YScTe$_2$SeS [P1]
functional: r2SCAN
net spin moment: 0.00 μB per atom

Zn$_2$Ga$_3$ [I4/mmm]
functional: vdW-DF-cx
net spin moment: 0.00 μB per atom

aluminium orthovanadate (AlVO$_4$) [P2/c]
functional: r2SCAN
net spin moment: 0.00 μB per atom

SrLaGaSnO$_6$ [P2$_1$]
functional: r2SCAN
net spin moment: 0.00 μB per atom